Calculated properties

* gaseous Sc(iPr)Cl2⁺, doublet, rearranged, cation of: dichloro(isopropyl)scandium: ωB97X-D3(BJ) E_ZPE 2.531 eV
* Zn2SnO4 (P4122) doped to 3.1×10²¹ cm⁻³ with W on the Zn sublattice (12.5% of sites), ordered neutral dopants, site CN = 6 (O neighbors), undoped-host lattice (r2SCAN), site sym. 2, w/o SOC: TASK on r2SCAN geometries (remark: not checked against measurements; the valence band edge is ill-defined) calculated band center of the majority-spin W d states within the gap relative to E_VBM 2.59 eV, calculated bottom of the majority-spin W d level in the gap, above the valence band edge 2.17 eV, calculated upper band edge of the in-gap W d level (majority spin) above the VB edge 2.81 eV, occupation of the in-gap W d level in the majority-spin channel 100 %, W site-projected fraction of the majority-channel W d-like gap level 78 %
* Ir in Fm-3m, kink in the [1-10]-oriented step on the (110) surface, Ir atom with coordination number 8 (cutoff 3.25 Å) on the unreconstructed (15 17 -3) vicinal surface, kink spacing 8.1 Å, terrace width 10.2 Å: PBEsol z − z_bulk (z along the outward normal of the vicinal surface) -0.08 Å, average bond length change relative to bulk -1.5 %, centroid of the occupied d-projected DOS with respect to EF -3.08 eV
* Ge, Nb at a substitutional site (Nb_Ge), q = +1, Nb displaced from the lattice site on relaxation, similar to a vacancy–interstitial complex: HSE06 (remark: rough, as its electronic state depends on the k-points) shortest Nb–Ge distance among the neighbors of Nb and of its initial site 2.54 Å, interatomic distance from Nb to each of its 2nd to 3rd nearest Ge among the neighbours of Nb and of its original site 2.62 Å, Nb–Ge distance (4th to 6th nearest Ge among the neighbors of Nb and of its initial site) 2.65 Å, Nb–Ge distance (7th to 8th nearest Ge among the neighbors of Nb and of its initial site) 3.03 Å, Nb–Ge distance (9th nearest Ge among the neighbors of Nb and of its original site) 3.04 Å, Nb–Ge distance (10th nearest Ge among the neighbors of Nb and of its original site) 4.46 Å
* an extra Ir atom in amorphous La2O3, charge +1, Fermi level at mid-gap, mean over cells' lowest sites: DD-PBE0 on r2SCAN geometries (remark: not checked against measurements; a learned potential made the glass; the glass settled further in some cells) insertion energy relative to an isolated Ir atom -5.29 eV
* SiH3N(CH3)2* on Si-terminated C54-TiSi2(111) with 3.7 preadsorbed N(CH3)2* per nm², simulation cell of 1.36 nm² in the surface plane: r2SCAN+rVV10//rev-vdW-DF2 (remark: the same calculation in rev-vdW-DF2 missed its lab check on clean surfaces; an adsorbed state may be short-lived; it may split as it lands) adsorption energy, with more negative values meaning stronger binding -0.43 eV
* Sn_Ga with added H near the a-HfO2/a-InGa3Zn2O8 interface, 1.2 Å into the a-InGa3Zn2O8 from interface 1: r2SCAN (remark: one site in one model; one charge is only metastable; includes a wider rearrangement of the stack; the same calculation in HSE06 missed its lab check) +2/+1 trap level above the valence band edge of amorphous InGa3Zn2O8 4.34 eV
* Na2Si2O5 (amorphous), one He atom, at one cell's bottleneck, in a ring of 1 Na, 5 Si and 6 O atoms, centred 1.51 Å from the nearest atom of the undisturbed glass, closest contact He to Na 2.01 Å, at the transition state: r2SCAN+rVV10 (remark: a learned potential made the glass; the top is approximate, as no saddle converged) highest harmonic frequency from the guest-only partial Hessian 560 cm^-1, harmonic wavenumber ν̃ of the 2nd highest guest mode in a rigid glass matrix 390 cm^-1
* Mo(110)–monoclinic HfO2(010)–Mo(110) junction with O added at an areal density of 5.6 nm⁻², added Al atom (bonded to 5 O at 1.79 to 2.06 Å; 3.3 Å into the monoclinic HfO2(010) from the electrode's outer plane) at Al on Hf's site (3.3 Å into the monoclinic HfO2(010) from the electrode's outer plane) in a stack: r2SCAN ΔSCF (remark: atoms' shifts narrowly missed their lab check; one small model of the interface; atoms move off their sites; the oxide's binding energies are probably too high) Fermi-level-referenced Al 2p binding energy (calibrated with one measured line) 74.80 eV
* hydroxylated anatase TiO2(001), with 4.7 terminal OH per nm², reaction O-H* + O-TiI3* → (O)2TiI2* + HI (later ligand exchange; following O-H* + TiI4 → O-TiI3* + HI; the grafted Ti is bonded to one O and one OH of the surface), 1.28 nm² cell: r2SCAN+rVV10 (remark: not checked against measurements) E_rxn to fully separated products 0.43 eV, reaction energy to the adsorbed products, before desorption 0.13 eV, energy required to desorb the gaseous product 0.30 eV
* Ni2Si in Pnma, Ir solute, chemical-potential range limited by precipitation of the pure elements or by vacancies forming spontaneously, without other compounds as competing phases: r2SCAN (remark: this method missed its lab check) activation energy for Ni-vacancy-mediated diffusion at equilibrium under Ni-rich conditions, referenced to the most stable site 2.42 eV, equilibrium activation energy for diffusion by the Ni vacancy mechanism, relative to its most stable site (Si-rich limit) 1.63 eV
* thermal ALD cycle Co(CH2CHCH2)(CO)3/purge/O2/purge/CH3OH/purge for Co growth on Co(0001), doses: 10 Pa for 2 s then 100 Pa for 10 s then 100 Pa for 10 s, with 5 s purges: a mean-field microkinetic model on r2SCAN+rVV10//rev-vdW-DF2 (worse than guessing on published processes) (remark: this model missed its lab check; the model has no sink for the precursor's carbon, so any that stays limits growth; no sign that the precursor is stable; saturation is unsure, as dense layers rebuild the surface) maximum deposition temperature within the ALD window, scanned from 50 to 400 °C 225 °C